First-principles data

PET-OMAD-S (machine-learned potential) predicts that Bi substituting for Sn (site 1 of 2) in CaRu4Sn6 in I-42m (1 in 18) has a substitution energy of 0.62 eV.